Computed values

orthorhombic Al3La4Ni (Pmm2, No. 25); GGA-PBEsol; lowest optical phonon frequency at Γ (imaginary shown as negative): -26.17 cm⁻¹
tetragonal Pb4SSe2Te (P4/mmm, No. 123), (001)-plane biaxial strain: +0.5%; AM05; energy relative to the unstrained structure: 0.522 meV atom⁻¹; average in-plane stress (tensile positive): 0.641 GPa
tetragonal AlGeRu4Zn2 (P4/mmm, No. 123); SevenNet-l3i5 (machine-learned potential); stiffness matrix element C44: 59.85 GPa; polycrystalline Poisson's ratio ν (Hill average): 0.372; polycrystalline longitudinal sound velocity: 5.158 km s⁻¹; polycrystalline shear wave velocity: 2.330 km s⁻¹; Debye temperature derived from elastic moduli: 325.8 K
LaBiO2Te (I4mm); HSE06 hybrid DFT; theoretical minimum direct band gap: 1.839 eV; harmonic mean of the directional hole effective masses: 0.521 m₀